r2SCAN meta-GGA gives Na2TaNbO6 [R3] ((0001) in-plane biaxial strain of +1.5%) (remark: doubtful: the k-points may have missed a band edge, or a crossing of bands) a mean electron effective mass of 2.81 m_e. GGA-PBE gives LuScTa2O8 [Cm] (-3% uniaxial strain along [100], other dimensions held) a mean electron effective mass of 0.95 m_e. r2SCAN+D3(BJ) gives lithium nitrate [R3m] (remark: doubtful) a mean electron effective mass of 2.42 m_e. GGA-PBEsol gives Mg3VN3 [Cmcm] a mean electron effective mass of 0.18 m_e. rSCAN predicts that Y2WO6 [Cmce] (remark: doubtful) has a mean electron effective mass of 0.47 m_e. GGA-PBEsol predicts that InGa5P6 [R3] has a mean electron effective mass of 0.16 m_e. r2SCAN meta-GGA gives K2La2Si3O10 [I4/mmm] a mean electron effective mass of 0.47 m_e. GGA-PBE gives carbon dioxide [P3221] a mean electron effective mass of 1.16 m_e. GGA-PBE predicts that InAlN2 [Cm] (+3.6% axial strain along [010] at fixed cross-section) has a mean electron effective mass of 0.14 m_e. GGA-PBEsol gives Pb2HfSnO6 [Fm-3m] a mean electron effective mass of 0.28 m_e. GGA-PBE gives MgZr2O5 [Cmcm] a mean electron effective mass of 1.48 m_e. GLLB-SC predicts that HgZn3Se4 [P3m1] has a mean electron effective mass of 0.08 m_e. GGA-PBEsol predicts that RbNaLi2O2 [Pmn21] (+2.4% axial strain along [001] at fixed cross-section) has a mean electron effective mass of 0.45 m_e. GGA-PBE gives La2BiAl3O9 [P-3m1] (remark: doubtful) a mean electron effective mass of 0.46 m_e. r2SCAN meta-GGA gives HfZrGe2O8 [Cm] (remark: doubtful) a mean electron effective mass of 0.92 m_e. GGA-PBEsol predicts that Sn2SSe3 [C2] has a mean electron effective mass of 0.18 m_e.